DFT results

According to ωB97M-V/SMD//B3LYP-D4, the Si-O bond-breaking step in wet etching of SiO₂ (modeled by the Si(OH)₃-OSi(OSiH₃)₃ cluster) by liquid water (model with 3 extra explicit waters, reacting associatively in pure water) (remark: this method missed its lab check) has a free energy of the pre-reaction complex with respect to the isolated reactants at 25 °C of 13.2 kJ mol⁻¹, a G_rel of the 1st intermediate (adduct, T = 25 °C, referenced to separated reactants) of 47.3 kJ mol⁻¹, a ΔG of the second intermediate vs. separated reactants (adduct, 25 °C) of 76.9 kJ mol⁻¹, a free energy of the H-transfer transition state TS3 relative to the isolated reactants at 25 °C of 77.1 kJ mol⁻¹, a ΔG(separated reactants → adduct IM3) at 25 °C of 73.9 kJ mol⁻¹ and a free energy of the product complex with respect to the isolated reactants at 25 °C of 31.1 kJ mol⁻¹.
At the HSE06 ΔSCF on r2SCAN+rVV10 geometries level, a surface O atom (bonded to 2 Ti, and to Si of the adsorbate; 0.3 Å above the adsorbate-free surface's top heavy atom) beside reacted SiCl4 (split into Cl3Si (on O and Ti) and Cl (on Ti)) on clean anatase TiO₂(101) surface (at a coverage of 0.86/nm²) (remark: its lab check passed, but had no case like this; other products may be lower) shows an O 1s binding energy (referenced to the vacuum level of the adsorbate-free surface, calibrated to one measured line) of 536.95 eV and an O 1s chemical shift referenced to the substrate's own O 1s line of 1.30 eV.
At the harmonic transition-state theory on r2SCAN+rVV10//rev-vdW-DF2 level, the reaction Al(CH₃)₂Cl₂* → Al(CH₃)₂Cl* + Cl* on Al-terminated D023-ZrAl₃(110) (remark: the same calculation in rev-vdW-DF2 missed its lab check on barriers) shows a log10(kf/s⁻¹) at 200 °C of 6.8, a log10(kf/s⁻¹) at 300 °C of 7.8, a log10(kf/s⁻¹) at 400 °C of 8.5 and a log10 of the backward rate constant in site⁻¹ s⁻¹ at 300 °C and unit coverages of 4.2.
At the DFT-PBEsol level, defective SrZrO₃ (perovskite, 8 f.u. cell, 1 Sr vacancy + 1 O vacancy) (cell relaxed to zero stress, most favorable configuration found, in space group Pm, pseudocubic coordinate system with a ≤ b ≤ c) (remark: the same calculation in r2SCAN+rVV10 missed its lab check; the cell is polar, so this may be a frozen ferroelectric's response) shows a frequency of the soft mode polarized along a of 86 1/cm, a wavenumber of the soft transverse optical phonon polarised along b of 226 1/cm, a c-axis soft-mode frequency of 207 1/cm, a fractional soft-mode contribution to ε_ion along a of 0.11, a relative weight of the soft mode in the phonon part of the permittivity (E ∥ b) of 0.18 and a soft-mode share of the c-axis lattice permittivity of 0.23.
According to r2SCAN+rVV10, the reaction La-O + NH3 → La-NH2 + H-O of one molecule with one La-O bond in amorphous La2O3 (at one 2.34 Å bond picked as typical, with the attacked La bonded to 7 O, and the leaving O to 4 La at angles of 96°, 102° and 102° to the bond, in the product) (remark: a learned potential made the glass; other bonds change too; the attacked bond doesn't fully break) has an interatomic distance from the attacked La center to the leaving-group O of 2.48 Å, a distance of the molecule's nitrogen atom from the attacked lanthanum atom of 2.92 Å, a d(N_molecule–H_transferred) of 3.68 Å and a r(leaving O···transferred H) of 1.02 Å.
According to LAK on r2SCAN geometries, a Zn atom (bonded to 4 O at 1.87 to 2.03 Å) in amorphous indium gallium zinc oxide with an atomic ratio of In:Ga:Zn = 3:2:1 (undefected host, quenched structure no. 5) (remark: such values missed their lab check; a learned potential made the glass) has a ⁶⁷Zn quadrupolar coupling constant C_Q of 22.3 MHz.
According to DD-r2SCAN, the Va_Zn–Hᵢ center in wurtzite ZnO [P6₃mc] (total spin moment of 2 μB in the +1 charge state and 1 μB in the 0 charge state) has a (+/0) charge transition level above the VBM of 0.76 eV and a (+/0) charge transition level below the CBM of 2.59 eV.
At the r2SCAN molecular dynamics level, a recoiling B atom in cubic BN [F4̄3m] (primary knock-on atom with 4 bonds to N, initial kinetic energy 117 eV, directed along [-1 1 0.2], 43° from head-on with a bonded neighbor, aimed 0.3 Å wide of the B atom 2.5 Å ahead, one 184-atom simulation at 0 K) shows an excess potential energy over the defect-free crystal at t = 1.98 fs of 10.00 eV, an excess potential energy over the defect-free crystal at t = 2.99 fs of 16.22 eV, an excess potential energy over the defect-free crystal at t = 4.59 fs of 40.90 eV, an excess potential energy over the defect-free crystal at t = 6.85 fs of 29.17 eV, an excess potential energy over the defect-free crystal at t = 10.2 fs of 29.20 eV and an excess potential energy over the defect-free crystal at t = 15.04 fs of 49.48 eV.